First-principles data

Crystal  Symmetry  Case  Method  Remark  Surface energy per unit area [J/m²]
tetragonal Bi1 La2 N1(100) slab  P4/nmm  7.2 Å thick  r2SCAN  -  0.95
monoclinic Mg2 N2 Zn1(100) slab  C2/m  9.3 Å thick  PBEsol  -  1.20
hexagonal Al6 Co1 Ga2(10-10) slab  P-62m  17.8 Å thick  HSE06  doubtful: it includes the strain energy of another functional's geometry  0.98
Ti4Mo  I4/m  (101) surface, 8.7 Å film  rVV10  doubtful: it includes the strain energy of another functional's geometry  2.31
Ti2AgAl3  P3m1  (11-20) surface, 4.4 Å film  EAM (force field)  -  1.25
tetragonal Al1 Ga2 Zr1(100) slab  I-4m2  3.9 Å thick  PBEsol  -  1.75
trigonal Cu1 Mg1 S2(11-20) slab  P3m1  3.8 Å thick  PET-MAD-S 1.6 (machine-learned potential)  -  0.42
orthorhombic Hf1 O8 Si1 Ti2(010) slab  Imm2  9.7 Å thick  WC  doubtful: it includes the strain energy of another functional's geometry  1.09
trigonal C1 N2 Zr6(10-10) slab  P-31m  9.8 Å thick  MACE-MPA-0 (machine-learned potential)  -  1.86
tetragonal Ag1 Al1 Zr2(100) slab  I4/mmm  8.6 Å thick  vdW-DF2  doubtful: it includes the strain energy of another functional's geometry  1.40
monoclinic Mn2 Ni4 Zn3(001) slab  C2/m  22.1 Å thick  HSE06  doubtful: it includes the strain energy of another functional's geometry  1.47
tetragonal Ag4 As2 Ba1(001) slab  P4_2/mnm  4.3 Å thick  HISS  doubtful: it includes the strain energy of another functional's geometry  0.51
tetragonal Al1 Co2 Ta2(100) slab  P4/mbm  13.6 Å thick  r2SCAN  -  2.84
hexagonal Au1 Hf1 In1(11-20) slab  P-6m2  11.7 Å thick  r2SCAN  -  1.31
Zn6Se5Te  P31m  (10-10) surface, 6.0 Å film  LDA  doubtful: it includes the strain energy of another functional's geometry  0.46
orthorhombic Ni3 Rb2 S4(110) slab  Fmmm  10.0 Å thick  PBEsol  -  0.86
trigonal Bi2 Hg1(10-11) slab  P-3m1  9.4 Å thick  r2SCAN  -  0.31
monoclinic Fe3 Pt4 Ti2(001) slab  C2/m  7.7 Å thick  HISS  doubtful: it includes the strain energy of another functional's geometry  1.82
PtPd2Cu  Cmcm  (001) surface, 9.6 Å film  EAM (force field)  -  1.89
hexagonal As2 Ba3 Bi1 Na3(10-10) slab  P-62m  21.2 Å thick  optPBE-vdW  doubtful: it includes the strain energy of another functional's geometry  0.60
tetragonal Ag1 As1 Na2 S4(100) slab  I-4  10.5 Å thick  HSE06  -  0.16
tetragonal Rb2 Sn1 Sr1 Te4(001) slab  I-42m  19.9 Å thick  r2SCAN  -  0.47
hexagonal Cu1 Si1 Y1(11-20) slab  P6_3/mmc  4.1 Å thick  PBEsol  -  1.68
tetragonal Ni5 Ru4 V4(101) slab  I4/m  10.4 Å thick  PET-OMat-S (machine-learned potential)  -  2.57
CaMgPt2Al2  P-3m1  (10-10) surface, 3.8 Å film  LDA  doubtful: it includes the strain energy of another functional's geometry  1.79
Sc2Te3  Immm  (010) surface, 11.5 Å film  HSE06  -  0.25
tetragonal Cr1 Ni5 Zn4(110) slab  P4/mmm  3.6 Å thick  HSE06  doubtful: it includes the strain energy of another functional's geometry  1.77
tetragonal Au2 Ba1 Sn2(100) slab  P4/nmm  7.1 Å thick  vdW-DF3-opt2  doubtful: it includes the strain energy of another functional's geometry  0.79
orthorhombic Cd1 Te1(001) slab  Pmmn  13.8 Å thick  r2SCAN  -  0.44
orthorhombic ordered Ba0.5Ca1.5Ge(110) slab  Pmc2_1  4.3 Å thick  r2SCAN  -  0.67
orthorhombic Co4 Ni1 Pd1(010) slab  Amm2  5.1 Å thick  PBEsol  -  2.57
trigonal Pd1 Pt1 Sb2(10-10) slab  P-3m1  10.7 Å thick  HSE06  doubtful: it includes the strain energy of another functional's geometry  0.72